formula	symmetry	case	method	remark	result
Au4As4Se3S	P1	-	HSE06+D3	-	mean atomic volume 23.0 Å^3/atom
Ac4CuAg3O4SeS3	Cm	-	HSE06	-	E_f -2.15 eV atom⁻¹
Co3NiSe8	C2/m	-	r2SCAN+rVV10	-	D(E) averaged from about 0.4 eV below to about 0.4 eV above EF 0.514 states/eV per atom
TiVMn2S8	P-1	-	HSE06	-	computed band gap Eg 0.00 eV
WTi3O8	P2/m	neutral W-on-Ti antisite (site 1 of 2), 24-atom cell	vdW-DF2	doubtful: the cells may differ in a second way, such as a distortion that only some of them made, so their differences needn't come from the stated change	D(E) averaged from about 0.4 eV below to about 0.4 eV above EF 0.407 states/eV per atom
RbYO2	R-3m	Hf substituting for Y, 1 in 7	PBEsol	-	lattice constant a 3.432 Å; unit cell dimension c 19.34 Å; avg. dopant–NN distance (6 neighbors) 2.131 Å; ΔV_atom/V_atom -1.681 %
Ta2TiCr3P3	Amm2	-	rMS-RPBEl	-	D(E) averaged from about 0.4 eV below to about 0.4 eV above EF 0.409 states/eV per atom; mixing energy relative to TaCrP and TiCrP in the P-62m structure -27.92 meV/atom
RhPt5	-	(100)-oriented slab, thickness of about 10 Å, with substitution of the outermost Pt by Ir	HSE06	-	workfunction 5.84 eV